{"compound": "InBSF4", "space_group": "F-43m, No. 216", "method": "DFT (PBEsol)", "remark": "doubtful", "lowest optical phonon at the zone centre (negative if imaginary) [cm⁻¹]": -55.45}
{"compound": "ZnHgSeTe", "space_group": "R3m, No. 160", "method": "DFT-LDA", "remark": "without LO-TO splitting", "highest zone-center phonon frequency [cm⁻¹]": 182}
{"compound": "TiZrLaLiO6", "space_group": "P2/m, No. 10", "method": "DFT (r2SCAN)", "remark": "doubtful", "hole mass (harmonic mean over directions) [m_e]": 1.620}
{"compound": "Ga3P2As", "space_group": "Cc, No. 9", "system": "under biaxial strain of -2% in the (001) plane", "method": "DFT (PBEsol)", "lattice constant a [Å]": 6.611, "lattice constant b [Å]": 11.45, "lattice constant c [Å]": 6.786, "density [g/cm³]": 4.729, "mean distance to the nearest neighbour [Å]": 2.339, "shortest distance from Ga to its first shell of neighbours [Å]": 2.321}
{"compound": "FeI2", "space_group": "P-3m1", "system": "+1% uniaxial strain along [11-20]", "method": "DFT-LDA", "net magnetic moment [μB per atom]": 0.00}
{"compound": "ordered Mg0.5Zn0.5O", "space_group": "P3m1, No. 156", "method": "PET-OMAD-S+D3(BJ) (machine-learned potential)", "energy relative to the P4/mmm structure [meV/atom]": 55.58}
{"compound": "Al2Zr5C3", "space_group": "R-3m, No. 166", "method": "DFT (PBEsol)", "remark": "without LO-TO splitting", "highest zone-center phonon frequency [cm⁻¹]": 601}
{"compound": "ordered Co2Ge0.75Si0.25", "space_group": "Pmm2, No. 25", "method": "MACE-MPA-0 (machine-learned potential)", "volume [Å³ per atom]": 11.5}